First-principles data

r²SCAN molecular dynamics gives a recoiling Si atom in silicon (Si) in Fd3̄m (individual trajectory, 144-atom cell, T = 0 K, struck atom bound to 4 Si atoms and given 22.6 eV of kinetic energy, directed about 3° from [3̄1̄1̄] and 57° from the direction of a bonding partner, Si atom 4.5 Å forward along the recoil axis at a lateral offset of 0.2 Å) a displacement of the primary knock-on atom from its lattice site at 3.63 fs of 0.45 angstrom, a displacement of the primary knock-on atom from its lattice site at 5.5 fs of 0.67 angstrom, a displacement of the primary knock-on atom from its lattice site at 7.42 fs of 0.90 angstrom, a displacement of the primary knock-on atom from its lattice site at 11.45 fs of 1.34 angstrom, a displacement of the primary knock-on atom from its lattice site at 16.72 fs of 1.90 angstrom and a displacement of the primary knock-on atom from its lattice site at 24.66 fs of 2.68 angstrom.
r²SCAN molecular dynamics gives a recoiling O atom in silica (SiO₂) (α-quartz phase, one run, 22.6 eV primary knock-on atom with 2 bonds to Si, 180 atoms, T = 0 K, initial velocity along [0.45 0.55 -1 -0.62] at 48° to one of its bond vectors, aimed 0.6 Å off the O atom 4.5 Å ahead) a displacement of the primary knock-on atom from its lattice site at 311.69 fs of 4.60 angstrom.
r²SCAN molecular dynamics predicts that a recoiling Si atom in silicon carbide (SiC) in P6₃mc (single 22.6 eV recoil event, 4H structure, one of the nonequivalent lattice sites, 4-fold coordinated by C, 192-atom simulation cell, T = 0 K, initial velocity ~3° from directly toward a bonded atom, at 3° to a nearest-neighbor direction and 109° to the c-axis, aimed 0.1 Å wide of the C atom 1.9 Å ahead) has a displacement of the primary knock-on atom from its lattice site at 3.61 fs of 0.44 angstrom, a displacement of the primary knock-on atom from its lattice site at 5.44 fs of 0.63 angstrom, a displacement of the primary knock-on atom from its lattice site at 7.38 fs of 0.78 angstrom, a displacement of the primary knock-on atom from its lattice site at 11 fs of 0.94 angstrom, a displacement of the primary knock-on atom from its lattice site at 16.68 fs of 1.05 angstrom and a displacement of the primary knock-on atom from its lattice site at 24.84 fs of 1.09 angstrom.
r²SCAN molecular dynamics gives a recoiling N atom in aluminum nitride (AlN) in P6₃mc (B4 (wurtzite) structure, knock-on atom with 4 bonds to Al, 192-atom box at 0 K, impulse about 3° from directly away from one first neighbour and 68° from directly towards a first neighbour, at 106° to the c axis, N atom at forward distance 4.1 Å and lateral offset 1.4 Å, one simulation with 22.6 eV initial kinetic energy) a displacement of the primary knock-on atom from its lattice site at 26.63 fs of 3.30 angstrom, a displacement of the primary knock-on atom from its lattice site at 38.9 fs of 4.20 angstrom, a displacement of the primary knock-on atom from its lattice site at 58.54 fs of 4.65 angstrom, a displacement of the primary knock-on atom from its lattice site at 89.65 fs of 4.96 angstrom, a displacement of the primary knock-on atom from its lattice site at 129.98 fs of 4.62 angstrom and a displacement of the primary knock-on atom from its lattice site at 195.15 fs of 4.81 angstrom.
r²SCAN molecular dynamics predicts that a recoiling O atom in HfO2 (monoclinic baddeleyite structure, axes a < b < c, β = 99°, bonded to 4 Hf, 192-atom cell at 0 K, kicked about 3° off [-100], 43° from pointing at a bonded neighbour, on a line that passes 1.2 Å from the O atom 2.2 Å ahead, one trajectory after a recoil of 20.6 eV) (remark: may be off, as a trajectory didn't conserve energy well) has a displacement of the primary knock-on atom from its lattice site at 27.9 fs of 2.58 angstrom, a displacement of the primary knock-on atom from its lattice site at 43.04 fs of 3.05 angstrom, a displacement of the primary knock-on atom from its lattice site at 62.96 fs of 3.01 angstrom, a displacement of the primary knock-on atom from its lattice site at 92.31 fs of 3.21 angstrom, a displacement of the primary knock-on atom from its lattice site at 140.56 fs of 3.43 angstrom and a displacement of the primary knock-on atom from its lattice site at 208.06 fs of 3.65 angstrom.
r²SCAN molecular dynamics gives a recoiling Al atom in Al2O3 (corundum structure, bonded to 6 O, 190-atom cell at 0 K, kicked about 3° off the line of one of its bonds, away from that neighbour, 14° from pointing at a bonded neighbour, 61° from the c axis, on a line that passes 0.5 Å from the O atom 1.9 Å ahead, one trajectory after a recoil of 29.7 eV) a displacement of the primary knock-on atom from its lattice site at 37.24 fs of 1.85 angstrom, a displacement of the primary knock-on atom from its lattice site at 55.49 fs of 1.80 angstrom, a displacement of the primary knock-on atom from its lattice site at 81.74 fs of 1.53 angstrom, a displacement of the primary knock-on atom from its lattice site at 120.12 fs of 0.50 angstrom, a displacement of the primary knock-on atom from its lattice site at 181.27 fs of 0.25 angstrom and a displacement of the primary knock-on atom from its lattice site at 270.56 fs of 0.06 angstrom.
r²SCAN molecular dynamics gives a recoiling N atom in Si3N4 (β-Si3N4 structure, on a threefold axis, bonded to 3 Si, 182-atom cell at 0 K, kicked about 3° off [-1010], 50° from pointing at a bonded neighbour, on a line that passes 1.3 Å from the Si atom 1.1 Å ahead, one trajectory after a recoil of 14.3 eV) a displacement of the primary knock-on atom from its lattice site at 28.04 fs of 2.12 angstrom, a displacement of the primary knock-on atom from its lattice site at 41.48 fs of 2.21 angstrom, a displacement of the primary knock-on atom from its lattice site at 59.02 fs of 2.21 angstrom, a displacement of the primary knock-on atom from its lattice site at 87.09 fs of 1.91 angstrom, a displacement of the primary knock-on atom from its lattice site at 132.04 fs of 1.28 angstrom and a displacement of the primary knock-on atom from its lattice site at 195.2 fs of 1.42 angstrom.
r²SCAN molecular dynamics gives a recoiling O atom in disilicon dinitride oxide (Si₂N₂O) (sinoite phase, lattice parameters c < b < a, knock-on atom bound to 2 Si, supercell of 200 atoms at 0 K, launched with 13.1 eV in the [0.31 -1 -0.4] direction, 80° from head-on toward a bonded neighbour, N atom 4.1 Å ahead and 0.8 Å off the launch line, single run) a displacement of the primary knock-on atom from its lattice site at 27.98 fs of 2.19 angstrom, a displacement of the primary knock-on atom from its lattice site at 42.63 fs of 2.53 angstrom, a displacement of the primary knock-on atom from its lattice site at 63.68 fs of 2.91 angstrom, a displacement of the primary knock-on atom from its lattice site at 95.26 fs of 3.28 angstrom, a displacement of the primary knock-on atom from its lattice site at 140.87 fs of 3.45 angstrom and a displacement of the primary knock-on atom from its lattice site at 211.05 fs of 3.60 angstrom.
r²SCAN molecular dynamics predicts that a recoiling O atom in MgO in Fm-3m (bonded to 6 Mg, 184-atom cell at 0 K, kicked along [0.2 -0.44 1], 26° from pointing at a bonded neighbour, on a line that passes 0.8 Å from the Mg atom 4.6 Å ahead, one trajectory after a recoil of 42.8 eV) has a displacement of the primary knock-on atom from its lattice site at 2.48 fs of 0.56 angstrom, a displacement of the primary knock-on atom from its lattice site at 3.98 fs of 0.88 angstrom, a displacement of the primary knock-on atom from its lattice site at 5.54 fs of 1.17 angstrom, a displacement of the primary knock-on atom from its lattice site at 8.63 fs of 1.61 angstrom, a displacement of the primary knock-on atom from its lattice site at 12.36 fs of 2.07 angstrom and a displacement of the primary knock-on atom from its lattice site at 18.88 fs of 2.77 angstrom.